| Compound | Symmetry | System | Method | net spin moment [Bohr magnetons per atom] |
|---|---|---|---|---|
| RbCoBiCl6 | P312 | spins ferromagnetic | DFT-HSE06 | 0.33 |